Calculated properties

Task: estimate the r2SCAN+D3(BJ)-ATM result for the (100) facet of SrRu2SiP in I4mm, No. 107 (6.2 Å film).
Answer: computed band gap 0.0 eV

Task: estimate the HSE06+D3(BJ) result for a 2D sheet of PdF4 in Cmce, No. 64 (1 layer) (remark: doubtful).
Answer: computed minimum direct band gap 0.792 eV